Calculated properties

When BaBeCl4 in Pnna, #52 is calculated with r²SCAN+rVV10 shifted to the HSE06 gap, the refractive index at 589 nm (along a) is 1.74, the refractive index at 589 nm (along b) is 1.73 and the refractive index at 589 nm (along c) is 1.72.

When La3Mg4Rh4 in Immm, #71 is calculated with r²SCAN, the permittivity at 633 nm (ε1) is -4.2 and the permittivity at 633 nm (ε2) is 26.

When Sr2Pd2Ge in Fdd2 is calculated with r²SCAN, the absorption of a small sphere in water (400 to 700 nm) is 24 μm²/μm³ and the absorption of a small sphere in water (700 to 1350 nm) is 4.5 μm²/μm³.

We ran r²SCAN+rVV10 on K3Pb2NpS6 in C2/m, #12 and found that its electrons per atom (filled shells, Np 5f) is 3.9, its band centre from the valence band top (filled shells, Np 5f) is -1.00 eV, its electrons per atom (filled shells, S 3p) is 4.7 and its band centre from the valence band top (filled shells, S 3p) is -1.87 eV.

When Ca2Ta2O6F in Fd-3m, #227 is calculated with r²SCAN, the states at Fermi level with spin-orbit coupling is 0.17 per eV per atom and the cohesive energy with spin-orbit coupling is 6.68 eV/atom.

When YGaI in P-3m1 is calculated with r²SCAN+rVV10 (remark: metallic, and in good metals electrons carry most of the heat), the electronic thermal conductivity by Wiedemann Franz at 300 K (PBEsol + spin-orbit coupling) is 10 W/(m K), the bulk over shear modulus is 1.53, the longitudinal sound speed is 3.40 km/s, the transverse sound speed is 2.01 km/s, the mean sound speed is 2.23 km/s, the Debye temperature is 217 K and the minimum lattice thermal conductivity is 0.44 W/(m K).

We ran r²SCAN on Sr2PdZn3Ge4 in P-4m2 and found that its unscreened plasma energy of free electrons is 4.91 eV, its least unscreened plasma energy over polarisations is 3.21 eV, its lowest plasmon is 13.61 eV, its plasmonic quality −ε1/ε2 at 633 nm is 0.11, its sunlight absorbed by an opaque piece is 37 % and its daylight through a 10 nm film is 37 %.

We ran HSE on FeGeF4 in Pmn2_1, #31 and found that its sizes of the largest moments within atomic spheres (Fe) is 3.38 μB.

We ran r²SCAN on K2Ca2OsO6 in C2/m and found that its sizes of spin moments (with spin-orbit coupling, Os) is 0.84 μB.

When C8H8Cl2O6 in P21/c is calculated with r²SCAN+rVV10, the nearest neighbours (H–O) is 0.97 Å, the nearest neighbours (C–H) is 1.08 Å, the nearest neighbours (C–O) is 1.23 Å, the nearest neighbours (C–C) is 1.39 Å and the nearest neighbours (C–Cl) is 1.73 Å.

We ran HSE on NaH in Fm-3m, #225 and found that its calculated least direct gap is 5.81 eV and its calculated band gap with spin-orbit coupling is 4.85 eV.

We ran r²SCAN+U on Li4TiMoO6 in C2 and found that its magnetic moment is 0.00 μB/atom.